DFT results

With LDA, we obtain for Ag₂CaGa [R3̄m] a formation enthalpy of -0.28 eV per atom.
Calculations on BGaP₂ [Cm] with PET-MAD-S 1.6 (machine-learned potential) yield a formation enthalpy of -0.36 eV per atom.
Calculations on Hf₄N₄TiZr [P2/m] with HSE06 yield a formation enthalpy of -1.49 eV per atom.
With HSE06, we obtain for BiF₆Sc [R3̄] a formation enthalpy of -3.32 eV per atom.
Calculations on Al₄AsN₂P [P3m1] with r²SCAN yield a formation enthalpy of -0.75 eV per atom.
Calculations on CuPdRhTi [Pmmm] with PET-OMat-S (machine-learned potential) yield a formation enthalpy of -0.55 eV per atom.
Calculations on As₃Sc₄Se [Cmmm] with r²SCAN yield a formation enthalpy of -1.72 eV per atom.
Calculations on Ag₅Pt [Pmmm] with GAM yield a formation enthalpy of 0.01 eV per atom.
With LDA, we obtain for PRbSn [R3m] a formation enthalpy of -0.41 eV per atom.
Calculations on CuPSSi [R3m] with r²SCAN yield a formation enthalpy of -0.43 eV per atom.
With r²SCAN+rVV10, we obtain for Au₂CuFe [P4/mmm] a formation enthalpy of 0.03 eV per atom.
With r²SCAN, we obtain for Ag₂CaZn₂ [I4/mmm] a formation enthalpy of -0.20 eV per atom.
Calculations on AlGaO₃ [R32] with MS1 yield a formation enthalpy of -2.54 eV per atom.
With r²SCAN+D3(BJ), we obtain for Pd3AgCu2 [P-3m1] a formation enthalpy of -0.07 eV per atom.
With RPA@r²SCAN, we obtain for K2NiF4-type Ba2RuO4 [I4/mmm] (remark: doubtful: it includes the strain energy of another functional's geometry) a formation enthalpy of -2.23 eV per atom.
With MS2, we obtain for Ge₄Sn [R3m] a formation enthalpy of 0.04 eV per atom.